[ωB97X-D3(BJ)] formation of Ta(N(CH3)2)4(SiHCl2) and HN(CH3)2 from Ta(N(CH3)2)5 and SiH2Cl2 in the gas phase: Ta-N distance (reacting bond in the first reactant) = 2.02 Å, Ta-N Mayer bond order (reacting bond in the first reactant) = 1.10, Hirshfeld charge on the Ta in the first reactant = 0.73 e, H-Si distance (reacting bond in the second reactant) = 1.47 Å, H-Si Mayer bond order (reacting bond in the second reactant) = 0.94
[ωB97X-D3(BJ)] gas-phase protolytic ligand exchange between TaI5 and HN(CH3)2 forming Ta(N(CH3)2)I4 and HI: Ta-N distance (new bond in the first product) = 1.90 Å, Ta-N Mayer bond order (new bond in the first product) = 1.38, Hirshfeld charge on the Ta in the first product = 0.45 e, H-I distance (new bond in the second product) = 1.61 Å, H-I Mayer bond order (new bond in the second product) = 0.99